Computed values

PBEsol run on CuSr2Ba (R-3m) (remark: without LO-TO splitting) finished: highest zone-center phonon = 128 cm-1
PET-OMat-S+D3(BJ) (machine-learned potential) run on Re2SSe2Te (P-1) (remark: without LO-TO splitting) finished: highest zone-center phonon = 440 cm-1